DFT (r2SCAN) predicts that BaZr$_{2}$Al$_{2}$O in P4/mmm has a bulk modulus of 73 GPa.
r2SCAN+U predicts that ordered Mg$_{0.75}$Cd$_{0.25}$VF$_{4}$ in Imm2 has a bulk modulus of 102 GPa.
DFT (r2SCAN) predicts that Sc$_{2}$Co$_{3}$Si$_{5}$ in C2/c has a bulk modulus of 161 GPa.
DFT (r2SCAN) gives rhombohedral Au1 Fe5 Mn2 N7 in R3m a bulk modulus of 155 GPa.
DFT (r2SCAN) predicts that NiRh$_{3}$O$_{8}$ in P2 has a bulk modulus of 198 GPa.
DFT (r2SCAN) predicts that TiNb$_{3}$Al$_{8}$ in P4mm has a bulk modulus of 135 GPa.
DFT (r2SCAN) gives Gd$_{3}$Sb$_{5}$O$_{12}$ in I-43m a bulk modulus of 68 GPa.
DFT (r2SCAN) gives TiAl$_{8}$C$_{7}$ in R-3m a bulk modulus of 180 GPa.
r2SCAN+rVV10 predicts that Cs4NbSbS3 in R3m has a bulk modulus of 15 GPa.
r2SCAN+rVV10 gives Co2GeSe in Pmc21 a bulk modulus of 121 GPa.
r2SCAN+rVV10 predicts that Cu$_{4}$Sn$_{3}$Sb in P-6m2 has a bulk modulus of 94 GPa.
r2SCAN+rVV10 predicts that SrLaSbSe$_{4}$ in Pnma has a bulk modulus of 51 GPa.